Computed values

| crystal | system | functional | Hirshfeld spin population on the trimethylphosphine ligand |
|---|---|---|---|
| gaseous SnCl4(PMe3)⁻ | doublet, anion of: tetrachloro(trimethylphosphine)tin | ωB97X-D3(BJ) | 0.01 |